{"compound": "TaUBa2S6", "space_group": "R-3m, no. 166", "method": "r2SCAN+rVV10", "magnitude of the U spin magnetic moment with spin-orbit coupling [μ_B]": 1.43}
{"compound": "PuAgCs2I6", "space_group": "C2/m, no. 12", "method": "r2SCAN+rVV10", "magnitude of the Pu spin magnetic moment with spin-orbit coupling [μ_B]": 4.74, "net spin magnetic moment including spin–orbit interaction [μB per formula unit]": 4.86}
{"compound": "SnNi6Mg", "space_group": "P-6m2, no. 187", "method": "r2SCAN meta-GGA", "magnitude of the Ni spin magnetic moment with spin-orbit coupling [μ_B]": 0.39}
{"compound": "TiHf2ScN4", "space_group": "P2/m, no. 10", "method": "r2SCAN meta-GGA", "magnitude of the Ti spin magnetic moment with spin-orbit coupling [μ_B]": 0.33}
{"compound": "Pt14CrMo", "space_group": "P4/mmm, no. 123", "method": "r2SCAN meta-GGA", "magnitude of the Cr spin magnetic moment with spin-orbit coupling [μ_B]": 3.02}
{"compound": "TiHfAs", "space_group": "Pnma, no. 62", "method": "r2SCAN meta-GGA", "magnitude of the Ti spin magnetic moment with spin-orbit coupling [μ_B]": 0.26}
{"compound": "CsPbCuF6", "space_group": "Imma", "method": "r2SCAN meta-GGA", "magnitude of the Cu spin magnetic moment with spin-orbit coupling [μ_B]": 1.15}
{"compound": "NiCd2Tl3F9", "space_group": "P-3m1, no. 164", "method": "r2SCAN+U", "magnitude of the Ni spin magnetic moment with spin-orbit coupling [μ_B]": 1.75}
{"compound": "CrFr4S4", "space_group": "P42/nmc, no. 137", "method": "r2SCAN+rVV10", "magnitude of the Cr spin magnetic moment with spin-orbit coupling [μ_B]": 1.82}
{"compound": "AmK2F7", "space_group": "C2/c, no. 15", "method": "r2SCAN meta-GGA", "magnitude of the Am spin magnetic moment with spin-orbit coupling [μ_B]": 3.49, "net spin magnetic moment including spin–orbit interaction [μB per formula unit]": 3.83}
{"compound": "NpCe2Tl3S6", "space_group": "C2/m, no. 12", "method": "r2SCAN+rVV10", "magnitude of the Ce spin magnetic moment with spin-orbit coupling [μ_B]": 1.01, "magnitude of the Np spin magnetic moment with spin-orbit coupling [μ_B]": 3.44, "net spin magnetic moment including spin–orbit interaction [μB per formula unit]": 5.85}
{"compound": "TcHICl6", "space_group": "P1, no. 1", "method": "r2SCAN+rVV10", "magnitude of the Tc spin magnetic moment with spin-orbit coupling [μ_B]": 1.86}
{"compound": "Sn2CoSc", "space_group": "Cmcm, no. 63", "method": "r2SCAN meta-GGA", "magnitude of the Co spin magnetic moment with spin-orbit coupling [μ_B]": 0.41, "net spin magnetic moment including spin–orbit interaction [μB per formula unit]": 0.32}
{"compound": "ZnPt2Ni", "space_group": "Pmmm, no. 47", "method": "r2SCAN meta-GGA", "magnitude of the Ni spin magnetic moment with spin-orbit coupling [μ_B]": 1.04}
{"compound": "Fe2CdI2Br6", "space_group": "P-3, no. 147", "method": "r2SCAN+U+rVV10", "magnitude of the Fe spin magnetic moment with spin-orbit coupling [μ_B]": 3.82, "magnitude of the I spin magnetic moment with spin-orbit coupling [μ_B]": 0.17}
{"compound": "Ti4PuCa3O12", "space_group": "Pm, no. 6", "method": "r2SCAN+U", "magnitude of the Pu spin magnetic moment with spin-orbit coupling [μ_B]": 4.24, "magnitude of the Ti spin magnetic moment with spin-orbit coupling [μ_B]": 0.18, "net spin magnetic moment including spin–orbit interaction [μB per formula unit]": 3.85}